Calculations on an adlayer of atomic N on Ni/Si-terminated NiSi(111) (1.16 nm² cell) with optB88-vdW//rev-vdW-DF2 (remark: not checked against measurements) yield an average formation energy per adsorbate at a coverage of 0.9 nm⁻², relative to gas-phase N2 of -0.74 eV and an average formation energy per adsorbate at a coverage of 3.5 nm⁻², relative to gas-phase N2 of -0.73 eV.
With rev-vdW-DF2, we obtain for an adsorbed SiF layer on the Si-terminated (210) surface of HfSi (lattice constants b < c < a) (1.07 nm² cell) (remark: not checked against measurements; lies above a mixture of thinner and denser layers in rev-vdW-DF2) an E_f/adsorbate (mean) at 1.9 per nm², gas references HF, SiH4 and H2 of -1.44 eV and an E_f/adsorbate (mean) at 5.6 per nm², gas references HF, SiH4 and H2 of -1.46 eV.